DFT results

## Pb<sub>2</sub>YSbO<sub>6</sub> in No. 15
r2SCAN results
static dielectric constant: 42.8

## RbScS2 in R-3m
r2SCAN results
static dielectric constant: 13.1

## CsNiPdF<sub>5</sub> in No. 74
r2SCAN+U and HSE06 results
static dielectric constant: 7.5

## Ba<sub>3</sub>In<sub>2</sub>WO<sub>9</sub> in No. 71
r2SCAN results
static dielectric constant: 30.6

## Sr2Sc2(B2O5)(BO3)2 in P-1
r2SCAN results
static dielectric constant: 11.4

## Ba<sub>2</sub>WMoO<sub>8</sub> in No. 82
r2SCAN results
static dielectric constant: 9.1

## LaZrSbO6 in P-31c
r2SCAN results
static dielectric constant: 18.1

## olivine-type CaMnSiO<sub>4</sub>
r2SCAN+U and HSE06 results
static dielectric constant: 8.3

## CaLa<sub>2</sub>TiO<sub>6</sub> in No. 14
r2SCAN results
static dielectric constant: 33.9

## Na<sub>2</sub>ZrSe<sub>3</sub> in No. 12
r2SCAN results
static dielectric constant: 19.7

## KGaH2 in Cmcm
r2SCAN results
static dielectric constant: 8.4

## BiIn2Se4 in P4/nnc
r2SCAN and r2SCAN+rVV10 results
static dielectric constant: 16.7

## DyBi2O4Br in P4/mmm
r2SCAN results
static dielectric constant: 23.8

## BaS<sub>4</sub>O<sub>13</sub> in No. 15
r2SCAN results
static dielectric constant: 6.4

## Sr4Zn3F14 in P-62m
r2SCAN results
remark: has imaginary modes
static dielectric constant: 11.3

## BaCaNiF<sub>6</sub> in No. 163
r2SCAN+U and HSE06 results
static dielectric constant: 9.8

## ordered Ba<sub>0.25</sub>Sr<sub>0.75</sub>O in No. 221
r2SCAN results
static dielectric constant: 30.6

## KCd(NO<sub>2</sub>)<sub>3</sub> in No. 146
r2SCAN results
static dielectric constant: 7.5

## BaLaAgTe<sub>3</sub> in No. 63
r2SCAN and r2SCAN+rVV10 results
static dielectric constant: 14.9

## Ca<sub>3</sub>Se<sub>2</sub>S in No. 71
r2SCAN and r2SCAN+rVV10 results
static dielectric constant: 10.8

## CsGeB<sub>3</sub>O<sub>7</sub> in No. 33
r2SCAN results
static dielectric constant: 5.5

## BaSrAuBi in No. 216
r2SCAN and r2SCAN+rVV10 results
static dielectric constant: 30.1

## Sr<sub>6</sub>Se<sub>5</sub> in No. 12
r2SCAN and r2SCAN+rVV10 results
static dielectric constant: 12.6

## BaRuO<sub>3</sub> in No. 156
r2SCAN and PBEsol+U results
static dielectric constant: 29.5